Simulation summary

crystal & system & functional & remark & initial-state O 1s core-level shift (CLS) from the mean O binding energy in the defect-free film [eV] & ΔE$_B$(O 1s, initial state) with respect to the same site in the defect-free cell [eV] \\
\hline
low-density amorphous InGaZnO$_4$ (5.53 g/cm³) & O atom (bonded to 2 Ga and 1 Zn; 3.33 Å from the defect) at interstitial H (charge -1; as a hydroxyl; nearest metals Zn at 2.6 Å, In at 2.8 Å, Ga at 2.9 Å, Ga at 2.9 Å and In at 3.1 Å) & DFT (r2SCAN) & not checked against measurements; a learned potential made the glass; it may ionize in a larger cell; metals trap two of the electrons, and in HSE06 such forms are almost never as stable as charge +1; without the cell's charged background, about 0.2 eV higher per unit of positive charge; with the core hole its sign may differ & -0.78 & -0.01 \\